Calculations on the vanadium cobalt nickel silicide VCo2NiSi2 (P2_1/m, no. 11) (+1% uniaxial deformation along [001], cell otherwise fixed) with DFT (PBEsol) yield a DOS within ~0.4 eV of EF of 0.880 states/eV per atom, a strain-induced change in total energy of 1.245 meV/atom and a longitudinal stress in uniaxial tension (+) or compression (−) of 3.594 GPa.
With DFT (PBEsol), we obtain for Tl5Te3 (I4/mcm) (-1% biaxial strain in the (100) plane) a DOS within ~0.4 eV of EF of 0.309 states/eV per atom, a strain-induced change in total energy of 1.193 meV/atom and a mean biaxial stress (tension positive) of -0.623 GPa.
Calculations on ordered W0.75Mo0.25Se0.75Te1.25 (Pm, no. 6) (under uniaxial strain of +1.6% in the [010] direction) with r2SCAN+D3(BJ) yield a DOS within ~0.4 eV of EF of 0.223 states/eV per atom.
Calculations on LaRu3Si2 (P6/mmm) (started as P63/m) with PW91 yield a DOS within ~0.4 eV of EF of 0.859 states/eV per atom.